{"formula": "CaPb4Te2Se3", "sg": "Cm", "xc": "hybrid DFT (HSE06)", "mean distance from Te to its 6 nearest neighbours [Å]": 3.197, "mean distance from Se to its 6 nearest neighbours [Å]": 3.112}
{"formula": "SrMg5Te6", "sg": "C2/m", "xc": "hybrid DFT (HSE06)", "mean distance from Te to its 6 nearest neighbours [Å]": 3.037}
{"formula": "Sr8S2Te5Se", "sg": "Immm", "xc": "hybrid DFT (HSE06)", "mean distance from Te to its 6 nearest neighbours [Å]": 3.270}
{"formula": "Pb6STe2Se3", "sg": "C2/m", "xc": "hybrid DFT (HSE06)", "mean distance from Te to its 6 nearest neighbours [Å]": 3.222, "mean distance from Se to its 6 nearest neighbours [Å]": 3.100}
{"formula": "Sb6Te3Se", "sg": "Pm", "xc": "DFT (r2SCAN)", "mean distance from Te to its 6 nearest neighbours [Å]": 3.274, "mean distance from Se to its 6 nearest neighbours [Å]": 3.210}
{"formula": "Ca4MgTe4S", "sg": "Immm", "xc": "DFT (r2SCAN)", "mean distance from Te to its 6 nearest neighbours [Å]": 3.131}
{"formula": "Pb2Cd2Sn4TeS7", "sg": "Cm", "xc": "DFT (PBEsol)", "mean distance from Te to its 6 nearest neighbours [Å]": 3.040, "mean distance from S to its 6 nearest neighbours [Å]": 2.907}
{"formula": "Pb2HgSnTe4", "sg": "P2/m", "xc": "DFT (r2SCAN)", "mean distance from Te to its 6 nearest neighbours [Å]": 3.193}
{"formula": "CaMg2CdTe3Se", "sg": "Immm", "xc": "DFT (PBEsol)", "mean distance from Te to its 6 nearest neighbours [Å]": 3.008}
{"formula": "Mg2Pb6Te5SSe2", "sg": "P1", "xc": "DFT (PBEsol)", "mean distance from Te to its 6 nearest neighbours [Å]": 3.155}
{"formula": "Sr2Pb4Te3Se3", "sg": "C2/m", "xc": "hybrid DFT (HSE06)", "mean distance from Te to its 6 nearest neighbours [Å]": 3.248, "mean distance from Se to its 6 nearest neighbours [Å]": 3.165}
{"formula": "Pb4Sn4Se2Te3S3", "sg": "C2/m", "xc": "DFT (r2SCAN)", "mean distance from Te to its 6 nearest neighbours [Å]": 3.162, "mean distance from S to its 6 nearest neighbours [Å]": 3.049}
{"formula": "CdSn5TeS5", "sg": "Cm", "xc": "DFT (r2SCAN)", "mean distance from Te to its 6 nearest neighbours [Å]": 3.113, "mean distance from S to its 6 nearest neighbours [Å]": 2.985}
{"formula": "MnSn4Te2Se3", "sg": "Cm", "xc": "DFT (r2SCAN)", "mean distance from Te to its 6 nearest neighbours [Å]": 3.096, "mean distance from Se to its 6 nearest neighbours [Å]": 3.024}